We ran r²SCAN on BeCN$_{2}$ (Cmc2$_{1}$) and found that its computed band gap is 1.32 eV.